Computed values

We ran DFT-r2SCAN on monoclinic Ti4Ni3Pt2 [No. 12] and found that its largest spin magnetic moment in an atom-centered sphere is 0.53 μB. When cubic Rb2PbNiF6 [No. 225] is calculated with r2SCAN+U, the largest spin magnetic moment in an atom-centered sphere is 1.74 μB. We ran r2SCAN+rVV10 on orthorhombic CsMgPuSe3 [No. 63] and found that its largest spin magnetic moment in an atom-centered sphere is 4.83 μB and its energy of the most stable non-altermagnetic spin configuration with respect to the most stable altermagnetic one is -3.1 meV per magnetic atom. We ran DFT-r2SCAN on tetragonal Cu2CoGeSe4 [No. 82] and found that its largest spin magnetic moment in an atom-centered sphere is 2.24 μB.